Calculations on interstitial Cr in zinc-blende GeSi [F-43m] (ordered model, charge +1, 5 unpaired electrons, no free-carrier scattering, 1e20 defects/cm³) with PBEsol (partly with r2SCAN force constants) + T-matrix and Boltzmann transport (remark: the same calculation in r2SCAN missed its lab check on dopants that give free carriers; leaves out scattering by the defect's spin or reorientation; the real, disordered material conducts heat much less well) yield a κ_lat(200 K) of 78.0 W/m·K, a κ_lat(400 K) of 43.0 W/m·K and a κ_lat(600 K) of 30.7 W/m·K. Calculations on substitutional Te in carbon [Fd-3m] (q = +1, S = 1/2, n_def = 1 × 10²⁰ cm⁻³, no scattering by free electrons or holes) with HSE06 (partly with r2SCAN force constants) + T-matrix and Boltzmann transport (remark: the same calculation in r2SCAN missed its lab check on dopants that give free carriers; leaves out scattering by the defect's spin or reorientation; from a small supercell, whose images affect the defect strongly) yield a κ_lat(200 K) of 390 W/m·K, a κ_lat(400 K) of 346 W/m·K and a κ_lat(600 K) of 344 W/m·K. Calculations on Sb substituting for Zn in indium gallium zinc oxide [R3m] (ordered model, q = +2, 1 unpaired electron(s), no phonon–free-carrier scattering, 1×10²⁰ cm⁻³ defects, direction-averaged) with PBEsol (partly with r2SCAN force constants) + T-matrix and Boltzmann transport (remark: the same calculation in r2SCAN missed its lab check on dopants that give free carriers; the defect's scattering is probably a little low; leaves out scattering by the defect's spin or reorientation; the real, disordered material conducts heat much less well) yield a κ_lat(200 K) of 23.2 W/m·K, a κ_lat(400 K) of 11.7 W/m·K and a κ_lat(600 K) of 8.02 W/m·K.